Computed values

Q: What does harmonic transition-state theory on RPBE//rev-vdW-DF2 give for the reaction Co(tmeda)Cl2* + H* → Co(tmeda)Cl* + HCl* on Al/Co-terminated CoAl(110) (tmeda: tetramethylethylenediamine) (remark: may include the slab's own magnetism; only an estimate, as no saddle converged)?
A: The log10(kf/s⁻¹) at 200 °C, per site at unit coverages is -1.3, the log10(kf/s⁻¹) at 300 °C, per site at unit coverages is 1.2 and the log10(kf/s⁻¹) at 400 °C, per site at unit coverages is 3.0.

Q: What does DFT-HSE06 give for phosphorus atom replacing selenium in a free-standing 1T-HfSe2 monolayer (remark: a shallow level, mostly set by the cell's size; depends on the cell's size; one charge is never the lowest in HSE06 (negative U); such values missed their lab check)?
A: The (0/1-) thermodynamic transition level above the valence band edge is 0.23 eV, the (0/1-) thermodynamic transition level below the conduction band edge is 1.13 eV and the absolute (0/-1) transition level (vacuum level = 0) is -5.90 eV.